Computed values

At the r2SCAN+rVV10 level, the V (110) [Im3̄m]/Lu₂O₃ (110) [Ia3̄] interface (remark: this method failed a lab check: work of separation) shows an interfacial work of separation of 1.89 J m-2.
At the r2SCAN+rVV10 level, P42/mnm MgF2(100) on P4/nmm BaZrN2(001) shows an interfacial work of separation of 0.299 J m-2, a minimum interfacial distance of 3.04 Å and a dipole potential step across the interface of 0.335 eV.
At the r2SCAN+rVV10 level, the Sn (110) [I4₁/amd]/Hf₂Ge (101) [I4/mcm] interface shows an interfacial work of separation of 2.51 J m-2, a minimum interfacial distance of 2.79 Å and a contact potential difference Φ(film) − Φ(substrate) of 0.952 eV.
At the r2SCAN+rVV10 level, the RbTmS₂ (0001) [R3̄m]/AgAlSe₂ (101) [I4̄2d] interface shows an interfacial work of separation of 0.213 J m-2, a minimum interfacial distance of 3.37 Å and a dipole potential step across the interface of -2.36 eV.
According to r2SCAN+rVV10, Pm-3m HfRu(110) on Cmc21 Si2N2O(010) (remark: this method failed a lab check: work of separation) has an interfacial work of separation of 3.03 J m-2.
At the r2SCAN+rVV10 level, P63/mmc Al5C3N(0001) on P63mc ZnO(0001)B, fit 2 shows an interfacial work of separation of 2.48 J m-2, a minimum interfacial distance of 1.82 Å and a dipole potential step across the interface of -1.72 eV.
According to r2SCAN+rVV10, the Si (111) [Fd3̄m]/ZnGeO₃ (0001) [R3̄] interface has an interfacial work of separation of 1.13 J m-2, a minimum interfacial distance of 1.71 Å and a dipole potential step across the interface of 1.10 eV.
According to r2SCAN+rVV10, I4/mmm Na2HgO2(001) on I4/mmm K2HgO2(001) has an interfacial work of separation of 0.383 J m-2, a minimum interfacial distance of 2.32 Å and a dipole potential step across the interface of 0.991 eV.
According to r2SCAN+rVV10, the PbI₂ (0001) [P6₃mc] [4H polytype]/Ge (110) [Fd3̄m] interface, coincidence cell 2 has an interfacial work of separation of 0.210 J m-2, a minimum interfacial distance of 3.73 Å and a dipole potential step across the interface of -0.248 eV.
According to r2SCAN+rVV10, the WC (101̄1) [P6̄m2]/CaCd₂P₂ (0001) [P3̄m1] interface (remark: this method failed a lab check: work of separation) has an interfacial work of separation of 2.28 J m-2.
According to r2SCAN+rVV10, Pnma NiSi(111) on P-6m2 WC(10-10) has an interfacial work of separation of 3.71 J m-2, a minimum interfacial distance of 1.84 Å and a contact potential difference Φ(film) − Φ(substrate) of -0.957 eV.
According to r2SCAN+rVV10, F-43m ZnSe(111)A on I222 Ag2BaSnS4(010) has an interfacial work of separation of 0.819 J m-2, a minimum interfacial distance of 2.31 Å and a dipole potential step across the interface of 0.0789 eV.